Formula & Space group & Case & Functional & Remark & Magnetic moment per atom [μB/atom] \\
\hline
ZnMnSr$_2$O$_2$Se$_2$ & P3m1 & - & N12-SX & - & 0.62 \\
AlNiPdPt & Pmmm & - & HSE & - & 0.23 \\
NiCsS$_2$ & R$\bar{3}$m & - & r2SCAN+rVV10 & - & 0.25 \\
PtNiFeV & P4/mmm & superlattice with 1/1 periodicity & TPSS & doubtful & 0.21 \\
Eu$_2$HFCl$_2$ & P2$_1$/m & superlattice with 2/2 periodicity & GGA-PBEsol & - & 2.33 \\
Zn$_4$RhCoMn$_2$ & P4/mmm & superlattice with 2/2 periodicity & HSE & - & 1.25 \\
Ni$_2$CoMn & P4/mmm & - & PBEsol+SOC & - & 1.11 \\
CoF2 & P42/mnm & - & vdW-DF-cx & - & 1.00 \\
Ni$_3$Cu$_3$Rh$_2$ & Pmmm & superlattice with 1/1 periodicity & GGA-PBEsol & doubtful & 0.04 \\
GaTiSc & P4/nmm & - & GGA-PBEsol & - & 0.09 \\
TaRuCoAl & F-43m & - & LDA & - & 0.09 \\
RuFe$_2$Cr & I$\bar{4}$m2 & - & r²SCAN & doubtful & 0.87 \\